r2SCAN with a full core hole run on amorphous mixed oxide of indium, gallium and zinc in the atomic proportions 3:2:1, O atom (of a hydroxyl; neighbours In at 2.15 Å (which has 6 O), In at 2.19 Å (5 O), Zn at 2.42 Å (5 O); H at 0.985 Å; 0.98 Å from the defect) at interstitial H (charge +1; as a hydroxyl; nearest metals In at 2.4 Å, In at 2.6 Å, Ga at 2.6 Å, Ga at 2.6 Å and Zn at 2.7 Å) (remark: such values missed their lab check; a learned potential made the glass) finished: O K-edge onset energy relative to that of the same atom in the defect-free cell = 1.48 eV, O K-edge absorption centroid shift relative to the same atom without the defect = 0.55 eV